Simulation summary

With optB88-vdW//rev-vdW-DF2, we obtain for the reaction Rh(acac)(CO)2* → Rh(CO)2* + acac* on Rh(211) precovered with 1.7 acac per nm² (1.78 nm² cell, acac: acetylacetonate) (remark: the same calculation in rev-vdW-DF2 missed its lab check on clean surfaces' barriers; it binds differently on the clean surface) a ΔE$_{a}$,app (covered − clean), with gas-phase reference states of 1.08 eV.
Calculations on a Si atom (bonded to 3 Si at 2.35 to 2.63 Å and 1 Ge at 2.40 Å; 2.1 Å from the defect's centre; 2.1 Å into the Si0.5Ge0.5 from the interface) at a Ge vacancy (charge -2; 3.5 Å into the Si0.5Ge0.5 from the interface) in a stack of pseudomorphic Si0.5Ge0.5 on Si(001) with HSE06 ΔSCF (remark: atoms' shifts narrowly missed their lab check; one small model of the interface; the frozen core made Si's shifts 12% too large in test molecules) yield a Si 2p core-level shift relative to the mean binding energy inside defect-free Si$_{0.5}$Ge$_{0.5}$ of -0.72 eV.
Calculations on the band of the bend of OH bonded to two Hf (the 2nd highest in wavenumber of 4 such; 2 modes per cell) at the reacting site before the step O-H* + (O)2HfCl2* → (O)3HfCl* + HCl (earlier: HfCl4 binds at O-H and loses Cl as HCl, then the grafted group loses Cl as HCl to another O-H; one surface proton had also moved) on hydroxylated monoclinic HfO$_{2}$(001) slab carrying 7.6 bridging OH groups per square nanometer (cell area 1.1 nm²) with rev-vdW-DF2 (remark: such values missed their lab check in r2SCAN+rVV10) yield a mean harmonic wavenumber weighted by IR intensity of 794 cm⁻¹.
With r2SCAN+rVV10, we obtain for perovskite BaZrO$_{3}$:Ga,Ta (1 Ga_Zr + 1 Ta_Zr per 8 f.u.) (lowest-energy configuration found, relaxed to zero stress, space group P4/m) (remark: not checked against measurements; its symmetry isn't settled) a mean bond distance around Ga of 2.055 Å, a shortest Ga–X bond (X = any bonded atom) of 2.038 Å, an effective CN of Ga atoms of 6, a maximum displacement d$_{max}$ of Ga from its ideal site of 0.00 Å and a maximum displacement d$_{max}$ of O from its ideal site of 0.08 Å.